At the HSE level, Ba₃I₂In₂O₅ (#139) shows a theoretical band gap of 2.62 eV.